Computed values

[r2SCAN+SOC] YPd9In2 (P4/mmm, #123), V(Pd)[0] defect (site 2 of 4), 24-atom cell: density of states within about 0.4 eV of the Fermi level = 0.574 states/eV per atom
[PET-OMAD-S (machine-learned potential)] InGa2Al3P6 (100) surface (C2, #5), 17.6 Å film: surface energy = 0.92 J/m2